Computed values

cubic Co1 Se1 (Fm-3m, No. 225), pressure: 3 GPa / PBEsol / calculated bandgap energy 0.00 eV